First-principles data

When a Hf atom (bonded to 7 O at 2.07 to 2.38 Å and 1 F at 2.61 Å; bonded to the added F; 3.4 Å into the amorphous HfO2 from the electrode's outer plane) at F on O's site (1.9 Å into the amorphous HfO2 from the electrode's outer plane) in a stack of amorphous HfO$_{2}$ sandwiched between TiN(001) electrodes with 5.2 additional O atoms/nm² is calculated with LAK ΔSCF on r²SCAN geometries (remark: atoms' shifts narrowly missed their lab check; one small model of the interface; the stack has a lower, rebuilt form; a final state screened by an electron from the metal, up to 1 eV under the poorly screened one; the oxide's binding energies are probably too high), the Hf 4f binding-energy shift from gaseous HfF$_{4}$ (Fermi-level reference for the solid, vacuum-level reference for the gas) is -7.97 eV.